GFN1-xTB (tight binding) run on tistarite (titanium sesquioxide) finished: DOS near EF (about ±0.2 eV) = 1.807 states/eV per atom, energy relative to the Pnma phase = -127.8 meV atom⁻¹
LAK run on GaAlNSb [P3m1] (remark: doubtful) finished: DOS near EF (about ±0.2 eV) = 0.246 states/eV per atom
AM05 run on hexagonal VNbC2 [P-6m2] finished: DOS near EF (about ±0.2 eV) = 0.888 states/eV per atom, Fermi velocity averaged over the Fermi surface = 2.734 10⁵ m/s, spin polarization ratio near the Fermi energy = -0.06 %, largest local spin magnetic moment μ_spin = 0.391 μB
PBEsol run on orthorhombic Ti4AgCu3 [Amm2], ε_biax = -1% in the (001) plane finished: DOS near EF (about ±0.2 eV) = 0.603 states/eV per atom, elastic strain energy = 1.568 meV atom⁻¹, mean in-plane stress σ∥ (positive = tensile) = -1.554 GPa